First-principles data

We ran r2SCAN on Ca4Ge6Ni7 [Im-3m] and found that its formation energy is -0.44 eV/atom.